Simulation summary

Crystal, Space group, Case, Method, Remark, Result
CaSc₂Ir₃, P4/mmm, -, GGA-PBEsol, -, volume per atom 17 Å³/atom
Pb₂Ge₃S₂Se₃, R3m, external pressure of 0.5 GPa, GGA-PBEsol, -, lattice parameter a 3.986 Å; length of lattice vector c 49.92 Å; calculated density 6.768 g/cm^3; average nearest-neighbour interatomic distance 2.770 Å; mean distance d_avg of the 6 nearest atoms from the Pb site 2.987 Å
4H hexagonal elemental silver, -, "under biaxial strain of +2% in the (0001) plane, other dimensions fixed", LDA, doubtful, ΔE vs. the undeformed cell 11.31 meV/atom
TiVC, I4₁md, -, GGA-PBEsol, -, theoretical energy gap 0.0 eV
B₂NP, P3m1, biaxially strained by -1.5% in the (11-20) plane, LC-ωPBE, -, theoretical Eg (direct) 6.994 eV
NbMoSi₂C₄, P3m1, external pressure of 4 GPa, PET-OMAD-S (machine-learned potential), -, volume per atom 12 Å³/atom
ordered Mg₀.₂Cd₀.₈Se₀.₄Te₀.₆, I-4m2, -, LDA, doubtful: it includes the strain energy of another functional's geometry, E_form -0.5 eV/atom
CaMn2As2, P-3m1, +1% biaxial strain in the (0001) plane, GGA-PBEsol, not the ground state, softest optical mode frequency at q = 0 (negative if unstable) 99.43 cm⁻¹